Task: estimate the r²SCAN result for Ru migration by the vacancy mechanism in IrO2 (space group P42/mnm) (on Ir's site, paired with a vacancy of Ir, rich limits set by the pure elements or spontaneous vacancies, ignoring other compounds) (remark: this method missed its lab check; a lower path may be missing; diffusion in real samples may be far faster).
Answer: activation energy of diffusion with equilibrium vacancies (Ir-rich) 8.60 eV and activation energy of diffusion with equilibrium vacancies (O-rich) 5.74 eV

Task: estimate the HSE06-D3(BJ)//r²SCAN+rVV10 result for the etch step (*O)SiF3 + CF4(g) → *OCF3 + SiF4(g) (CF4 breaking the last Si-O back bond; once the site has reacted with 2 HF) on α-cristobalite SiO2(101) slab terminated with F at an areal density of 4.9 nm⁻² (1.63 nm² surface cell) (remark: r2SCAN+rVV10 missed its lab check on barriers).
Answer: activation barrier (from the adsorbed state) 3.82 eV, transition-state energy (relative to the separated reactants) 3.73 eV, reverse barrier (from the adsorbed products) 3.85 eV and overall barrier (largest rise from any state to a later one, desorption included) 3.82 eV